Calculated properties

compound; case; functional; remark; result
(101) face of α-cristobalite (SiO2) bearing 4.9 single silanols (≡Si–OH) per square nanometre; "reaction O-AlMeCl* + N2H4 → O-AlCl(NHNH2)* + CH4 (co-reactant's ligand exchange; following O-H* + AlMe2Cl → O-AlMeCl* + CH4; the grafted Al is bonded to one O and one OH of the surface), slab area 1.63 nm² per cell"; rev-vdW-DF2//r2SCAN+rVV10; "not checked against measurements; includes a rearrangement of the surface"; adsorption energy E_ads of the reactant (negative = exothermic) -1.21 eV
4H-SiC(11-20) surface covered with H atoms; "reaction SiH2Cl2(g) + H* → SiH2Cl* + HCl(g) (exchange with a surface group; the molecule's Si atom gives one of its own H atoms to the leaving group, and takes the surface's) at a surface Si atom, slab area 1.07 nm² per cell"; rev-vdW-DF2//r2SCAN+rVV10; not checked against measurements; "adsorption energy E_ads of the reactant (negative = exothermic) -0.32 eV; reaction energy after byproduct desorption, relative to the separated reactants 0.82 eV; energy of the adsorbed products relative to the separated reactants, prior to desorption 0.55 eV; energy cost of releasing the product molecule from the surface into the gas phase 0.27 eV"
H-terminated Ge(110) (one H per surface Ge atom); etch step (*Ge)(*GeH)2Ge• + SF4(g) → (*Ge)(*GeH)2GeF + SF3(g) (the dangling bond taking F from SF4), supercell cross-section 1.36 nm²; rev-vdW-DF2//r2SCAN+rVV10; not checked against measurements; "adsorption energy E_ads before reaction (negative = exothermic) -0.39 eV; ΔE (separated reactants → adsorbed products) -1.02 eV"
β-Si3N4(0001) slab capped with 6.0 NH2/nm² and 6.0 NH/nm²; "etch step (*N)2GeF2 + HCl(g) → (*N)GeClF2 + *NH (HCl breaking the Ge-N back bond; once the site has reacted with 1 HF; Ge in place of the reacting Si atom; the site also has a dative bond to *NH2), supercell cross-section 1.50 nm²"; HSE06-D3(BJ)//r2SCAN+rVV10; "not checked against measurements; a proton is already shared or passed in the adsorbed state"; adsorption energy E_ads before reaction (negative = exothermic) -1.22 eV